We ran HSE06 on Ge4C (R3m) and found that its heat of formation is 0.53 eV per atom.
We ran PBEsol on LaAgSn (P63mc) and found that its lowest zone-center optical phonon frequency (negative if imaginary) is 71.27 cm⁻¹.
When RbCaAt3 (P6_3/mmc, hexagonal) (at the lattice parameters of CsCaAt3) is calculated with r²SCAN+D3(BJ)-ATM, the calculated direct band gap is 3.046 eV.
We ran SCAN+rVV10 on Ba2AlNbO6 (P4/mmm, tetragonal) and found that its calculated band gap is 0.65 eV.
We ran SevenNet-l3i5+D3(BJ) (machine-learned potential) on Cs3KS2 (P-4m2) and found that its bulk modulus B0 is 16 GPa.
When half-Heusler ZrNiGe (F-43m) (+1.5% biaxial strain in the (001) plane) is calculated with evGW0@r²SCAN, the calculated band gap is 1.25 eV.
When ZnTe (C2/m, monoclinic) is calculated with r²SCAN0, the calculated band gap is 2.62 eV. Experiment gives ZnTe (cubic, F-43m) a band gap of 2.26 eV (300 K).
We ran CHGNet 0.3.0 (machine-learned potential) on FeB (P-6m2, hexagonal) and found that its lowest zone-center optical phonon frequency (negative if imaginary) is 468.4 cm⁻¹.